Calculated properties

- Os (P6$_3$/mmc, hexagonal), unsupported (0001) film with a thickness of 2.38 nm, made, 11 ML, T = 300 K, I ∥ [1-100]: PBEsol on rescaled r²SCAN geometries (remark: not checked against measurements) ballistic conductance per width (Fermi level shifted by -0.2 eV) 38.8 G₀/nm, ballistic conductance per width (Fermi level shifted by -0.1 eV) 38.2 G₀/nm, ballistic conductance per width (Fermi level shifted by +0.1 eV) 37.9 G₀/nm, ballistic conductance per width (Fermi level shifted by +0.2 eV) 37.8 G₀/nm